First-principles data

MS-B86bl gives trigonal Cr4 Te8 V1 (P-3m1) an electronic DOS in a window of about ±0.4 eV centered on the Fermi energy of 0.421 states/eV per atom, a degree of spin polarisation around EF of 60.66 % and a highest spin magnetic moment among all atomic sites of 3.315 Bohr magnetons.